Simulation summary

Calculations on the reaction O-H* + MoCl5 → O-MoCl4* + HCl at a full inhibitor layer of butyl(dimethylamino)dimethylsilane (bound by SiMe2(nBu)(NMe2) + H* → SiC6H15* + C2H7N; 2.7 per nm²) on amorphous Al2O3 surface with an OH density of 7.2 nm⁻² (1.11 nm² cell, gas at 10 Pa) with transition-state theory on rev-vdW-DF2//r²SCAN+rVV10 (remark: not checked against measurements; a higher saddle may lie on the way; from a constrained structure, not a true saddle; one patch of a glass that a learned potential made; the slab has a lower form; with estimated vibrations) yield a lg(r_net / s⁻¹) per site, competing pathways excluded, T = 250 °C of -28.0, a lg(r_net / s⁻¹) per site, competing pathways excluded, T = 400 °C of -22.3 and a lg(r_net / s⁻¹) per site, competing pathways excluded, T = 550 °C of -18.7.
Calculations on ZrCl4 adsorbed on Si(100)-(2×1), with one OH and one H on each dimer, and every OH on the same side of the row (coverage 0.85 per nm², intact) with HSE06-D3//r²SCAN+rVV10 (remark: not checked against measurements) yield an adsorption energy (negative if bound) of -1.38 eV.
With HSE06-D3(BJ)//r²SCAN+rVV10, we obtain for the reaction In(CH3)3* → In vacancy + In(CH3)3(g) at a top In atom (originally bonded to 3 O and 3 F) on fluorinated bixbyite In2O3(111), with 3.4 F per nm² (1.78 nm² cell) (remark: not checked against measurements; a state may be metastable) an energy required for desorption of the etch product of 1.51 eV.
Calculations on the reaction CoBr2* → Co vacancy + CoBr2(g) at a top Co atom (originally bonded to 5 Cl) on (10-14) CoCl2 surface (1.49 nm² cell) with HSE06-D3(BJ)//r²SCAN+rVV10 (remark: not checked against measurements) yield an energy required for desorption of the etch product of 3.06 eV.